First-principles data

Crystal & Symmetry & Theory & Bulk modulus B0 [GPa] \\
\hline
antiperovskite Ti₃InN & - & r2SCAN+rVV10 & 156 \\
Lu2WO6 & P2/c & r²SCAN & 180 \\
AlTi2O5 & C2/m & r²SCAN & 198 \\
lithium nickel vanadate & Imma & r2SCAN+U & 139 \\
NbPt₅ & Cmmm & r²SCAN & 262 \\
RbSbTeO₆ & P312 & r²SCAN & 57 \\
LuCu₄Be & R3m & r²SCAN & 129 \\
barium tetragermanate & P-6c2 & r²SCAN & 117 \\
Zr2NbC3 & Pnma & r²SCAN & 257 \\
RhPd₃Bi₈ & P2/m & r2SCAN+rVV10 & 85 \\
TmMg₃Au₂ & Pmc2₁ & r²SCAN & 74 \\
PbGeSe₂ & Pm & r2SCAN+rVV10 & 39 \\
Sc2AsTe & P63/mmc & r²SCAN & 80 \\
KAu(SO4)2 & C2/c & r2SCAN+rVV10 & 33 \\
Li2SrBr4 & C2/m & r2SCAN+rVV10 & 14 \\
hexagonal MnPtGa & P6₃/mmc & r²SCAN & 150 \\